Calculated properties

geikielite (MgTiO3) (R-3), (10-14) surface; DFT (r2SCAN); γ_surf: 1.16 J m-2
alpha-aluminium oxide(0001) surface; DFT (r2SCAN); γ_surf: 1.88 J m-2 [measured: Al2O3 (R-3c): mean surface energy = 1 J/m² (from equilibrium with liquid nickel, sessile drop)]
4H-PbI2 (P63mc), (0001) surface; r2SCAN+rVV10; γ_surf: 0.09 J m-2
rhombohedral LiBi3O6(0001) surface (R3); r2SCAN+rVV10 (remark: may be polar); γ_surf: 0.77 J m-2
hexagonal CaCdSi(0001) surface (P63/mmc), another cut of the same face; DFT (r2SCAN); γ_surf: 1.08 J m-2
hexagonal ScAl3C3(0001) surface (P63/mmc); DFT (r2SCAN); γ_surf: 2.58 J m-2
cubic TiPtSb(110) surface (F-43m); r2SCAN+rVV10; γ_surf: 1.13 J m-2
triclinic Y2HgS4(001) surface (P-1); r2SCAN+rVV10; γ_surf: 0.17 J m-2
tetragonal BaIr2Si2(001) surface (I4/mmm); DFT (r2SCAN); γ_surf: 0.86 J m-2
tetragonal TbFe2Si2(103) surface (I4/mmm), non-spin-polarized; DFT (r2SCAN); γ_surf: 1.94 J m-2
B2 TiOs(211) surface (Pm-3m); DFT-PBE; γ_surf: 3.10 J m-2
MgAuGa (P-62m), (10-11) surface; DFT (r2SCAN); γ_surf: 0.84 J m-2
orthorhombic TiSiSe(102) surface (Pnma); r2SCAN+rVV10; γ_surf: 1.13 J m-2
tetragonal LaRu2Ga2B(001) surface (P4/mmm); r2SCAN+rVV10; γ_surf: 1.63 J m-2
PbFCl-type NdSeF(001) surface; DFT (r2SCAN); γ_surf: 0.44 J m-2
trigonal Cd2OF2(0001) surface (P-3m1); r2SCAN+rVV10; γ_surf: 0.37 J m-2
monoclinic Nb2Ni3Pt10(001) surface (C2/m), non-spin-polarized; DFT-PBE; γ_surf: 1.17 J m-2
tetragonal BaAgAs(001) surface (P4/nmm); r2SCAN+rVV10; γ_surf: 0.42 J m-2
monoclinic CaPb(OH)4(001) surface (P2/m); r2SCAN+rVV10; γ_surf: 0.34 J m-2
LiAc4AsTe4 (R-3m), (0001) surface, another cut; DFT (r2SCAN); γ_surf: 0.29 J m-2
B2 rhodium aluminide(110) surface (Pm-3m); DFT (r2SCAN); γ_surf: 1.98 J m-2
trigonal Hg2CdCl6(10-11) surface (P-31m); r2SCAN+rVV10; γ_surf: 0.21 J m-2
tetragonal BaIr2Ge2(001) surface (I4/mmm); DFT-PBE; γ_surf: 0.65 J m-2
tetragonal InCl (indium(I) chloride) (P4/nmm), (102) slab; r2SCAN+rVV10; γ_surf: 0.23 J m-2
TlBiTe2 (R-3m), (0001) surface, another cut; DFT (r2SCAN); γ_surf: 0.30 J m-2
cubic YPdPo(110) surface (F-43m); r2SCAN+rVV10; γ_surf: 0.65 J m-2
monoclinic AlTaO4 (aluminium tantalate) (P2/c), (010) slab; DFT (r2SCAN); γ_surf: 1.17 J m-2
monoclinic Cs2SnO2(010) surface (P21/c); r2SCAN+rVV10; γ_surf: 0.18 J m-2
rhombohedral ordered Nd2Hf0.5Ti1.5O7(10-17) surface (R-3m); DFT (r2SCAN); γ_surf: 1.13 J m-2
tetragonal zirconium oxysulfide(001) surface (P4/nmm); r2SCAN+D4; γ_surf: 0.61 J m-2
trigonal BaSn2H(01-11) surface (P3m1); r2SCAN+rVV10; γ_surf: 0.37 J m-2
tetragonal CsBaRh4Ge4(001) surface (P4/nmm), another cut of the same face; DFT (r2SCAN); γ_surf: 0.52 J m-2